DFT results

PBE run on (110) half-Heusler LuPtBi surface, 7.1-Å-thick slab finished: E_vac − E_F = 3.84 eV
PBE run on (112̄0) AgAl surface (P6̄m2, hexagonal), 5.8-Å-thick slab finished: E_vac − E_F = 4.02 eV
PBE run on WTiIr2O8 (Immm), (010) surface, 9.7 Å film finished: E_vac − E_F = 5.53 eV
LDA run on (111) fluorite-type cobalt disilicide surface (Fm3̄m, cubic), 12.3-Å-thick slab finished: E_vac − E_F = 5.19 eV [measured: CoSi2 (Fm-3m): work function = 4.62 eV (polycrystal)]
WC run on (112̄0) PdPtTe₂ surface (P3̄m1, trigonal), 10.5-Å-thick slab finished: E_vac − E_F = 4.68 eV
RPBE run on (112̄0) TaNbC₂ surface (P6̄m2, hexagonal), 9.1-Å-thick slab finished: E_vac − E_F = 3.75 eV
PBEsol run on (001) monoclinic cobalt diantimonide surface (P2₁/c, monoclinic), 8.6-Å-thick slab finished: E_vac − E_F = 4.54 eV
PBEsol run on Pt2Ni3Cu (P2/m), (001) surface, 18.7 Å film finished: E_vac − E_F = 5.33 eV
PBEsol run on PdNiGe2 (Pmc21), (010) surface, 12.0 Å film finished: E_vac − E_F = 4.37 eV
PBEsol run on (101̄1) t-tellurium surface, 17.9-Å-thick slab finished: E_vac − E_F = 5.22 eV [measured: Te (hexagonal, P3121): work function = 4.95 eV]
LDA run on (101̄0) hafnium(III) nitride surface (P6₃/mmc, hexagonal), 10.8-Å-thick slab finished: E_vac − E_F = 3.98 eV [measured: HfN (Fm-3m): work function = 3.7 eV]
PBEsol run on (112̄0) SnCdTe₂ surface (R3̄m, rhombohedral), 6.5-Å-thick slab finished: E_vac − E_F = 4.58 eV
PBE run on Ag₃Sn, (100) surface slab, ≈7-Å-thick layer finished: E_vac − E_F = 4.35 eV
PBEsol run on GeO2 (I41/amd), (001) surface, 11.4 Å film finished: E_vac − E_F = 6.66 eV [measured: GeO2 (rutile, P42/mnm): work function = 5.5 eV]
PBE run on CaFe2PAs (I4mm), (100) surface, 5.8 Å film (remark: doubtful) finished: E_vac − E_F = 4.06 eV
PBEsol run on (010) CoNi₂Al₃ surface (P2₁/m, monoclinic), 4.0-Å-thick slab finished: E_vac − E_F = 4.82 eV